According to r2SCAN meta-GGA, Na₈PbO₆ (R-3, no. 148) has an E_hull of 26 meV atom⁻¹, a cohesive energy of 3.29 eV atom⁻¹, a calculated density of 4.09 g/cm³ and a formation energy with SOC of -1.376 eV atom⁻¹.

According to r2SCAN meta-GGA, CaAu₂Zn₃ (C2/m, no. 12) has a volume-specific absorption cross-section σ_abs/V of a small sphere in H₂O (400–700 nm) of 20 μm²/μm³ and a volume-specific absorption cross-section σ_abs/V of a small sphere in H₂O (700–1350 nm) of 2.7 μm²/μm³.

According to r2SCAN meta-GGA, FeRhPt₃ (Cmcm, no. 63) has an unscreened plasma frequency of 4.58 eV, a root mean square (RMS) electron velocity on the Fermi surface of 4.29 ×10⁵ m/s, a ρ0λ product of 12.3 ×10⁻¹⁶ Ω m², a lowest plasma frequency ωp of 3.89 eV, a highest plasma frequency ωp in any direction of 5.06 eV and a product of resistivity and electron mean free path along the most favourable axis of 10.0 ×10⁻¹⁶ Ω m².

At the r2SCAN meta-GGA level, BaPdZn₁₁ (C2/m, no. 12) shows a ρλ figure of merit along the worst transport axis of 15.1 ×10⁻¹⁶ Ω m².

According to r²SCAN+rVV10, Y₄BiPSe₂ (P2/m, no. 10) has a shear modulus of 48.7 GPa, a Young modulus of 121 GPa, a ν of 0.24, a calculated density of 6.18 g/cm³, a bulk modulus of 77.9 GPa and an elastic anisotropy index Aᵁ of 0.90.

At the r²SCAN+rVV10 level, La₂SnN (Cccm, no. 66) shows an elastic stiffness C11 of 41.2 GPa, an elastic stiffness C12 of 40.9 GPa, an elastic stiffness C13 of 17.7 GPa, an elastic stiffness C22 of 75.8 GPa, an elastic stiffness C23 of 24.3 GPa and an elastic stiffness C33 of 99.5 GPa.

According to r2SCAN meta-GGA, Ti₂Nb₄In₃C₃ (C2/c, no. 15) has an unscreened plasma frequency of 3.14 eV, a root mean square (RMS) electron velocity on the Fermi surface of 4.05 ×10⁵ m/s, a ρ0λ product of 22.4 ×10⁻¹⁶ Ω m², a lowest plasma frequency ωp of 2.33 eV, a highest plasma frequency ωp in any direction of 3.48 eV and a product of resistivity and electron mean free path along the most favourable axis of 18.8 ×10⁻¹⁶ Ω m².

According to r2SCAN meta-GGA, Sc₅Co₄Ag (P4/mmm, no. 123) has a volume per atom of 16.4 Å^3/atom.

At the r2SCAN meta-GGA level, Ra₃CaSn₂O₆ (P-3m1, no. 164) shows a nearest-neighbour bond length d(Sn–O) of 2.03 angstrom, a nearest-neighbour bond length d(Ca–O) of 2.33 angstrom and a nearest-neighbour bond length d(Ra–O) of 2.91 angstrom.

According to r²SCAN shifted to the HSE06 gap, CsNbO(P2O7) (P21/c) has a refractive index at 589 nm for light polarized at 44° to a of 1.65, a refractive index along the b axis at 589 nm of 1.68 and a refractive index (589 nm, 34° from c) of 1.69.

According to r2SCAN meta-GGA, RbV₅Se₈ (C2/m, no. 12) has a g(EF) of 0.19 per eV per atom.

At the r2SCAN meta-GGA level, Pd₆Ag₅Sb (Immm, no. 71) shows an average interband contribution to Im(ε) in the 800–2500 nm range of 36.